Within r²SCAN+SOC, Ba₉Sc₂Si₆O₂₄ [R3̄] is found to have a valence spin splitting of 0.00 meV, a valence spin splitting coefficient α of 0.00 eV Å, a conduction spin splitting of 0.00 meV and a conduction spin splitting coefficient α of 0.00 eV Å. Within r²SCAN, MnNi₃Cu [C2] is found to have a mean Bader basin volume (Mn) of 10.5 Å³, a mean Bader basin volume (Ni) of 11.6 Å³ and a mean Bader basin volume (Cu) of 11.6 Å³. Within r²SCAN, Ru₂PtGa₃ [Cmmm] is found to have a reflectance (450 nm) of 44 %, a reflectance (550 nm) of 48 %, a reflectance (633 nm) of 48 % and a reflectance (650 nm) of 48 %. Within r²SCAN, FeCoPd3 [P21/m] is found to have a states at the Fermi level of 0.60 per eV per atom. Within r²SCAN, CoNi2 [C2/m] is found to have a bulk modulus of 223 GPa. Within r²SCAN, Sc2PtS [Cmcm] is found to have a nearest neighbours (Sc–S) of 2.63 Å and a nearest neighbours (Sc–Pt) of 2.67 Å. Within r²SCAN shifted to the HSE06 gap, Cs₂PdH₄F₁₀ [P2₁/c] is found to have a refractive index at 589 nm (at 7° from c) of 1.51, a refractive index at 589 nm (along b) of 1.53 and a refractive index at 589 nm (nearly perpendicular to the bc plane) of 1.56. Within r²SCAN, Na₅VO₄F₂ [Amm2] is found to have a mean Bader basin volume (Na) of 8.6 Å³, a mean Bader basin volume (V) of 7.6 Å³, a mean Bader basin volume (O) of 18.9 Å³ and a mean Bader basin volume (F) of 18.1 Å³. La2ZnZrO6 [R-3] was studied in r²SCAN, where its mean Bader charge (La) equals 2.13 e, its mean Bader charge (Zn) equals 1.37 e, its mean Bader charge (Zr) equals 2.59 e and its mean Bader charge (O) equals -1.37 e. C₆H₄BO₂Br [C2/c] was studied in r²SCAN, where its r2SCAN gap without the coupling equals 3.83 eV. Within r²SCAN, LiScPdIn [F4̄3m] is found to have a states at the Fermi level of 0.71 per eV per atom. LiP [P21/c] was studied in r²SCAN, where its distance to the next valence band equals 0.24 eV.